Compound  Space group  System  Method  Remark  Result
monoclinic HfO<sub>2</sub>  #14  substitutional chromium on the hafnium site, charge state -1, 3 unpaired electrons, free-carrier scattering neglected, directionally averaged  r2SCAN + T-matrix and Boltzmann transport  this method missed its lab check on dopants that give free carriers; the defect's scattering is probably a little low; leaves out scattering by the defect's spin or reorientation; the host's anharmonic force constants fit less well than usual  defect density threshold for 10% suppression of κ<sub>ph</sub> at T = 300 K 1.1e+20 cm⁻³
AlSb  -  substitutional hafnium on the aluminum site, defects of charge +1, ignoring scattering from mobile carriers  r2SCAN + T-matrix and Boltzmann transport  this method missed its lab check on dopants that give free carriers; the defect's scattering is probably a little low  defect density threshold for 10% suppression of κ<sub>ph</sub> at T = 300 K 2.3e+18 cm⁻³; defect density threshold for 50% suppression of κ<sub>ph</sub> at T = 300 K 3.4e+19 cm⁻³
monoclinic ZrO<sub>2</sub>  #14  substitutional hydrogen on the oxygen site, 3-fold O site, q = -1, no phonon-carrier scattering, isotropic average  r2SCAN + T-matrix and Boltzmann transport  this method missed its lab check on dopants that give free carriers; the defect's scattering is probably a little low; the change in the bonds probably reaches beyond the atoms calculated; the host's anharmonic force constants fit less well than usual; sensitive to a small gap between the defect's levels  defect density threshold for 10% suppression of κ<sub>ph</sub> at T = 300 K 6.1e+19 cm⁻³
β-Si<sub>3</sub>N<sub>4</sub>  #176  substitutional bismuth on the silicon site, Bi relaxed into a vacancy–Bi_i-like complex with q = -1, phonon–electron scattering omitted, directional avg.  HSE06 (partly with r2SCAN force constants) + T-matrix and Boltzmann transport  the same calculation in r2SCAN missed its lab check on dopants that give free carriers; the defect's scattering is probably a little low; this method makes the pure crystal's conductivity far too high; a defect's relative effect may be much too large  defect density threshold for 10% suppression of κ<sub>ph</sub> at T = 300 K 1.4e+18 cm⁻³; defect density threshold for 50% suppression of κ<sub>ph</sub> at T = 300 K 2.4e+19 cm⁻³
α-Al<sub>2</sub>O<sub>3</sub>  -  interstitial silicon, defects of charge +2, no scattering by free electrons or holes, mean over crystal directions  r2SCAN + T-matrix and Boltzmann transport  this method missed its lab check on dopants that give free carriers; the defect's scattering is probably a little low  defect density threshold for 10% suppression of κ<sub>ph</sub> at T = 300 K 1.5e+19 cm⁻³; defect density threshold for 50% suppression of κ<sub>ph</sub> at T = 300 K 2.4e+20 cm⁻³
AlN  -  substitutional arsenic on the aluminum site, charge state -1, 1 unpaired electron, free-carrier scattering neglected, directionally averaged  r2SCAN + T-matrix and Boltzmann transport  this method missed its lab check on dopants that give free carriers; the defect's scattering is probably a little low; leaves out scattering by the defect's spin or reorientation  defect density threshold for 10% suppression of κ<sub>ph</sub> at T = 300 K 1.9e+18 cm⁻³; defect density threshold for 50% suppression of κ<sub>ph</sub> at T = 300 K 3.1e+19 cm⁻³
Si  -  interstitial aluminum, charge state +2, 1 unpaired electron, free-carrier scattering neglected  PBEsol (partly with r2SCAN force constants) + T-matrix and Boltzmann transport  the same calculation in r2SCAN missed its lab check on dopants that give free carriers; leaves out scattering by the defect's spin or reorientation  defect density threshold for 10% suppression of κ<sub>ph</sub> at T = 300 K 1.8e+19 cm⁻³; defect density threshold for 50% suppression of κ<sub>ph</sub> at T = 300 K 3.7e+20 cm⁻³
beta-SiC  -  substitutional yttrium on the silicon site, q = +1, 2 unpaired spins, without phonon-carrier scattering  PBEsol (partly with r2SCAN force constants) + T-matrix and Boltzmann transport  the same calculation in r2SCAN missed its lab check on dopants that give free carriers; the defect's scattering is probably a little low; leaves out scattering by the defect's spin or reorientation; may not be converged in the phonon mesh; from a small supercell, whose images affect the defect strongly  defect density threshold for 10% suppression of κ<sub>ph</sub> at T = 300 K 1.5e+18 cm⁻³; defect density threshold for 50% suppression of κ<sub>ph</sub> at T = 300 K 3.4e+19 cm⁻³
beta-Ga2O3  C2/m  Au on Ga's site, octahedral Ga site, neutral, averaged over directions  HSE06 (partly with r2SCAN force constants) + T-matrix and Boltzmann transport  the same calculation in r2SCAN missed its lab check  defect density threshold for 10% suppression of κ<sub>ph</sub> at T = 300 K 4.5e+19 cm⁻³; defect density threshold for 50% suppression of κ<sub>ph</sub> at T = 300 K 7.5e+20 cm⁻³
ZnO  -  substitutional barium on the zinc site, neutral charge state, isotropic average  HSE06 (partly with r2SCAN force constants) + T-matrix and Boltzmann transport  the same calculation in r2SCAN missed its lab check; may not be converged in the phonon mesh  defect density threshold for 10% suppression of κ<sub>ph</sub> at T = 300 K 4.1e+18 cm⁻³; defect density threshold for 50% suppression of κ<sub>ph</sub> at T = 300 K 1.1e+20 cm⁻³
C  Fd-3m  La on C's site, neutral, 1 unpaired electron  r2SCAN + T-matrix and Boltzmann transport  this method missed its lab check; leaves out scattering by the defect's spin or reorientation; rough, as its electronic state depends on the k-points; the force constants are rough  defect density threshold for 10% suppression of κ<sub>ph</sub> at T = 300 K 1e+18 cm⁻³; defect density threshold for 50% suppression of κ<sub>ph</sub> at T = 300 K 1.3e+19 cm⁻³
zincblende GeSi  -  substitutional tungsten on the silicon site, ordered cell, defect charge -1, 1 unpaired spin, no phonon scattering by free carriers  r2SCAN + T-matrix and Boltzmann transport  this method missed its lab check on dopants that give free carriers; leaves out scattering by the defect's spin or reorientation; the real, disordered material conducts heat much less well; the force constants are rough; sensitive to a small gap between the defect's levels  defect density threshold for 10% suppression of κ<sub>ph</sub> at T = 300 K 8.1e+17 cm⁻³; defect density threshold for 50% suppression of κ<sub>ph</sub> at T = 300 K 1.9e+19 cm⁻³
zinc-blende GaAs  F-43m  Ir on Ga's site, neutral  PBEsol (partly with r2SCAN force constants) + T-matrix and Boltzmann transport  the same calculation in r2SCAN missed its lab check; rough, as its electronic state depends on the k-points; the force constants are rough; sensitive to a small gap between the defect's levels  defect density threshold for 10% suppression of κ<sub>ph</sub> at T = 300 K 2.3e+18 cm⁻³; defect density threshold for 50% suppression of κ<sub>ph</sub> at T = 300 K 4.6e+19 cm⁻³
bixbyite In<sub>2</sub>O<sub>3</sub>  #206  substitutional phosphorus on the oxygen site, q = +3, P displaced from the lattice site on relaxation, similar to a vacancy–interstitial complex, without phonon–carrier scattering  r2SCAN + T-matrix and Boltzmann transport  this method missed its lab check on dopants that give free carriers; the defect's scattering is probably a little low  defect density threshold for 10% suppression of κ<sub>ph</sub> at T = 300 K 7.7e+18 cm⁻³; defect density threshold for 50% suppression of κ<sub>ph</sub> at T = 300 K 1.5e+20 cm⁻³
zinc-blende ZnSe  F-43m  H on Se's site, charge +1, H relaxed off the site, no free-carrier scattering  PBEsol (partly with r2SCAN force constants) + T-matrix and Boltzmann transport  the same calculation in r2SCAN missed its lab check on dopants that give free carriers; the defect's scattering is probably a little low  defect density threshold for 10% suppression of κ<sub>ph</sub> at T = 300 K 7e+18 cm⁻³; defect density threshold for 50% suppression of κ<sub>ph</sub> at T = 300 K 1e+20 cm⁻³
GaN  -  interstitial chlorine, defects of charge +1, no scattering by free electrons or holes, mean over crystal directions  HSE06 (partly with r2SCAN force constants) + T-matrix and Boltzmann transport  the same calculation in r2SCAN missed its lab check on dopants that give free carriers; the defect's scattering is probably a little low; rough, as a distortion around the defect is nearly unstable  defect density threshold for 10% suppression of κ<sub>ph</sub> at T = 300 K 1.2e+18 cm⁻³; defect density threshold for 50% suppression of κ<sub>ph</sub> at T = 300 K 2.5e+19 cm⁻³
ZnInGaO<sub>4</sub>  #160  substitutional iridium on the indium site, ordered structure, neutral defect, directionally averaged  PBEsol (partly with r2SCAN force constants) + T-matrix and Boltzmann transport  the same calculation in r2SCAN missed its lab check; the real, disordered material conducts heat much less well  defect density threshold for 10% suppression of κ<sub>ph</sub> at T = 300 K 2e+20 cm⁻³
InP  -  interstitial sodium, defects of charge +1, ignoring scattering from mobile carriers  PBEsol (partly with r2SCAN force constants) + T-matrix and Boltzmann transport  the same calculation in r2SCAN missed its lab check on dopants that give free carriers; the defect's scattering is probably a little low  defect density threshold for 10% suppression of κ<sub>ph</sub> at T = 300 K 9.1e+18 cm⁻³; defect density threshold for 50% suppression of κ<sub>ph</sub> at T = 300 K 1.4e+20 cm⁻³